[r2SCAN] VRhP (Pnma): energy of formation = -0.91 eV/atom
[r2SCAN] Y4FeGa (P-1): energy of formation = -0.17 eV/atom
[r2SCAN] Sr6Cu2In (Immm): energy of formation = -0.12 eV/atom
[r2SCAN] LaCd3P3 (P63/mmc): energy of formation = -0.68 eV/atom
[r2SCAN+U] TlMnIn2O6 (P1): energy of formation = -1.64 eV/atom
[r2SCAN+rVV10] potassium lanthanum sulfide (P63/mmc): energy of formation = -2.19 eV/atom
[r2SCAN] Fe4Rh5Ir4 (I4/m): energy of formation = -0.09 eV/atom
[r2SCAN+rVV10] Pb6Se5S (C2/m): energy of formation = -0.67 eV/atom
[r2SCAN+rVV10] CsLiNpTe3 (Cmcm): energy of formation = -1.25 eV/atom
[r2SCAN+rVV10] C14H11O4Rb (C2/c): energy of formation = -0.39 eV/atom
[r2SCAN] CaCuScTeSe2 (Cmcm): energy of formation = -1.49 eV/atom
[r2SCAN] ordered Pd7In0.5Ga0.5 (P4/mmm): energy of formation = -0.24 eV/atom
[r2SCAN+rVV10] CsKMgBr4 (P21/m): energy of formation = -1.88 eV/atom
[r2SCAN] YAg2Al2 (I4/mmm): energy of formation = -0.33 eV/atom
[r2SCAN] eta-Zr3Zn3O: energy of formation = -1.07 eV/atom
[r2SCAN] Ti2AgZn (P4mm): energy of formation = -0.10 eV/atom
[r2SCAN+rVV10] Rb2Ba2US6 (C2/m): energy of formation = -1.81 eV/atom
[r2SCAN] K3CaHAs2O8 (C2/m): energy of formation = -2.00 eV/atom
[r2SCAN] Ca2CuO2I (R-3m): energy of formation = -2.15 eV/atom
[r2SCAN] Na3Pt4Ge4 (I-43m): energy of formation = -0.54 eV/atom
[r2SCAN+rVV10] Tl3U2TiSe6 (C2/m): energy of formation = -1.12 eV/atom
[r2SCAN+U] K2NiPd3F12 (P1): energy of formation = -1.98 eV/atom
[r2SCAN+rVV10] C16H13N3S2 (P21): energy of formation = 0.01 eV/atom
[r2SCAN] Ti6RuSi2 (P-62m): energy of formation = -0.56 eV/atom
[r2SCAN] Y2HfPt2 (P4/mbm): energy of formation = -1.03 eV/atom
[r2SCAN+rVV10] C12H14N2OS (P-1): energy of formation = -0.13 eV/atom
[r2SCAN] MoBe12 (I4/mmm): energy of formation = -0.13 eV/atom
[r2SCAN] Zr2TiZn3 (P4/mmm): energy of formation = -0.29 eV/atom
[r2SCAN] W3Rh2Ir3 (Immm): energy of formation = -0.25 eV/atom
[r2SCAN+rVV10] In4SnSe4 (Pa-3): energy of formation = -0.60 eV/atom
[r2SCAN] Sc2MnPtC (P4/mmm): energy of formation = -0.79 eV/atom
[r2SCAN] CuP3O9 (P212121): energy of formation = -1.91 eV/atom